ZrFeIrGa (F-43m) / DFT-r2SCAN / Zr 4d PDOS per atom integrated over occupied states 3.2 / occupied Zr 4d band center relative to the Fermi level -2.89 eV / Fe 3d PDOS per atom integrated over occupied states 6.8 / occupied Fe 3d band center relative to the Fermi level -2.29 eV / Ir 5d PDOS per atom integrated over occupied states 8.0 / occupied Ir 5d band center relative to the Fermi level -3.17 eV
Ba<sub>3</sub>Ta<sub>2</sub>S<sub>8</sub> (P2/m) / r2SCAN+rVV10 / Ba 5p PDOS per atom integrated over occupied states 6.0 / barium 5p band centre (filled states only, valence band top at zero) -12.50 eV / Ta 5d PDOS per atom integrated over occupied states 3.6 / S 3p PDOS per atom integrated over occupied states 4.9 / sulfur 3p band centre (filled states only, valence band top at zero) -2.35 eV
Pt<sub>2</sub>AgIn (P4/mmm) / DFT-r2SCAN / Pt 5d PDOS per atom integrated over occupied states 9.1 / occupied Pt 5d band center relative to the Fermi level -2.90 eV / Ag 4d PDOS per atom integrated over occupied states 9.8 / occupied Ag 4d band center relative to the Fermi level -4.84 eV / In 5s PDOS per atom integrated over occupied states 1.2 / occupied In 5s band center relative to the Fermi level -6.30 eV
zirconium dodecaboride (Fm-3m) / DFT-r2SCAN / Zr 4d PDOS per atom integrated over occupied states 2.6 / occupied Zr 4d band center relative to the Fermi level -4.20 eV / B 2p PDOS per atom integrated over occupied states 2.4 / occupied B 2p band center relative to the Fermi level -5.74 eV
Rb<sub>3</sub>Mo<sub>10</sub>O<sub>30</sub> (C2/m) / r2SCAN+U / Rb 4p PDOS per atom integrated over occupied states 6.0 / occupied Rb 4p band center relative to the Fermi level -10.49 eV / Mo 4d PDOS per atom integrated over occupied states 3.4 / occupied Mo 4d band center relative to the Fermi level -6.13 eV / O 2p PDOS per atom integrated over occupied states 4.7 / occupied O 2p band center relative to the Fermi level -4.72 eV
Mg<sub>3</sub>HfRh<sub>4</sub> (R-3m) / DFT-r2SCAN / Hf 5d PDOS per atom integrated over occupied states 2.9 / occupied Hf 5d band center relative to the Fermi level -2.96 eV / Rh 4d PDOS per atom integrated over occupied states 8.7 / occupied Rh 4d band center relative to the Fermi level -2.25 eV
C<sub>13</sub>H<sub>7</sub>Cl<sub>3</sub>O<sub>3</sub> (P-1) / r2SCAN+rVV10 / Cl 3p PDOS per atom integrated over occupied states 5.0 / chlorine 3p band centre (filled states only, valence band top at zero) -3.48 eV
BaLu<sub>2</sub>O<sub>4</sub> (Pnma) / DFT-r2SCAN / Ba 5p PDOS per atom integrated over occupied states 5.9 / barium 5p band centre (filled states only, valence band top at zero) -10.89 eV / Lu 5d PDOS per atom integrated over occupied states 1.3 / lutetium 5d band centre (filled states only, valence band top at zero) -2.39 eV / Lu 4f PDOS per atom integrated over occupied states 14 / lutetium 4f band centre (filled states only, valence band top at zero) -1.80 eV